First-principles data

Formula & Case & Method & Result \\
\hline
Si(100)-2×1:H, with a single H on every dimer atom & reaction Si-H* + SiMe3(NMe2) → Si-NMe2* + SiHMe3 (SiMe3(NMe2) = (dimethylamino)trimethylsilane), 1.18 nm² cell & r²SCAN+rVV10 & dTS(Si–N) of the bond formed in the reaction 1.93 angstrom; dTS(Si–H) of the bond formed in the reaction 1.77 angstrom; Si–H separation at the saddle point for the bond that breaks 1.72 angstrom; minimum possible magnitude of the transition state's imaginary frequency 101 1/cm \\
bare GaN(10-10) surface & reaction SiH4(g) → SiH3* + H* (dissociative adsorption; SiH3 goes to the N atom and H to the Ga atom) at two bonded surface atoms (bare Ga and bare N), 1.32 nm² cell & r²SCAN+rVV10 & d(Si–N) at the TS (bond formed) 2.41 angstrom; d(H–Ga) at the TS (bond formed) 1.82 angstrom; R(Si-H) in the transition-state geometry, bond broken 1.59 angstrom; lower-bound estimate of the transition structure's imaginary frequency 141 1/cm \\